DFT results

When a NiAs-type chromium antimonide(10-10) slab in P63/mmc (10.3 Å thick film) is calculated with GGA-PBEsol, the mean distance to the nearest neighbour is 2.682 Å, the distance between the film's outermost nuclei is 9.161 Å and the shortest distance between two atoms is 2.675 Å.
When a hafnium silicate(100) slab in Pmn21 (4.5 Å thick film) is calculated with GGA-PBEsol, the mean distance to the nearest neighbour is 1.735 Å, the distance between the film's outermost nuclei is 4.503 Å and the shortest distance between two atoms is 1.555 Å.